DFT results

At the DFT-PBEsol level, a neutral Sn-on-Hf antisite in HfSnS2Te2 [Imma] (24-atom cell) shows a largest shift of a host atom of 0.088 Å.